Calculations on a free-standing (101) slab of polar orthorhombic (Pca21) HfO₂ with 8 cation layers (P ∥ c, F⁻(ads) on the P+ face and substitutional F_O on the P− face, 1 of each per 36 Å² cell) with r2SCAN+rVV10 (remark: not checked against measurements) yield a mean bond length of F bound to 2 cations (at the polarization's positive face) of 2.22 Å, a mean Bader charge of F bound to 2 cations (at the polarization's positive face) of -0.77 e, a mean bond length of O bound to 2 cations (at the polarization's positive face) of 2.02 Å, a mean Bader charge of O bound to 2 cations (at the polarization's positive face) of -1.27 e, a mean bond length of O bound to 3 cations (at the polarization's positive face) of 2.15 Å and a mean Bader charge of O bound to 3 cations (at the polarization's positive face) of -1.31 e.
Calculations on a free-standing (111) film of 5 cation layers cut from polar orthorhombic (Pca21) ZrO2 (polar axis c, with 1 × (O replaced by N on the positive face and O replaced by F on the negative face) per 46 Å² cell) with r2SCAN+rVV10 (remark: not checked against measurements) yield a mean bond length of F bound to 2 cations (at the polarization's negative face) of 2.19 Å, a mean Bader charge of F bound to 2 cations (at the polarization's negative face) of -0.79 e, a mean bond length of O bound to 2 cations (at the polarization's negative face) of 2.00 Å, a mean Bader charge of O bound to 2 cations (at the polarization's negative face) of -1.27 e, a mean bond length of O bound to 3 cations (at the polarization's negative face) of 2.16 Å and a mean Bader charge of O bound to 3 cations (at the polarization's negative face) of -1.33 e.